crystal, case, theory, remark, "ionisation energy (from the bulk band edge, face with the higher vacuum level) [eV]", "ionisation energy (from the bulk band edge, face with the lower vacuum level) [eV]"
"freestanding Hf₀.₅Zr₀.₅O₂ membrane with (112) faces and 8 cation layers, derived from the tetragonal P42/nmc polymorph", "Miller indices referred to a 3.6 × 3.6 × 5.2 Å cell, alternating Hf and Zr planes, 3 HCl adsorbed per 37 Å² cell on each surface", one-shot HSE06 on r²SCAN+rVV10 orbitals and geometries, this method missed its lab check; it may have no barrier to the lower form; sensitive to the arrangement of H; only metastable; the k-mesh can miss a band edge, 9.73, 9.58